compound & theory & result \\
\hline
O-decorated Σ3(111) boundary in Cu (interstitial position 1, 2× supercell) & DFT (r2SCAN) & segregation energy per defect -0.558 eV; boundary energy -0.779 J/m²; excess volume 0.665 Å; specific resistance 1.233 fΩ m² \\
Σ = 9 (114) grain boundary in Cu with solute S in interstitial void 1 & PET-MAD (a learned potential) & segregation energy per defect 0.0730 eV; boundary energy 0.728 J/m²; excess volume 0.845 Å \\
Σ = 5 (210) coincidence-site-lattice boundary in Cu with C occupying interstitial void 1 in a 3-fold cell & PET-MAD (a learned potential) & segregation energy per defect -0.723 eV; excess volume 0.385 Å \\
Σ3(112) GB in Mo with a vacancy at its large-volume site, in a 2× supercell & LDA (VASP, on a learned potential's structure) & segregation energy per defect -0.336 eV; boundary energy 2.40 J/m² \\
Σ = 5 (310) coincidence-site-lattice boundary in Mo with C occupying interstitial void 3 in a 2-fold cell & PET-MAD (a learned potential) & segregation energy per defect -2.30 eV; excess volume 0.316 Å \\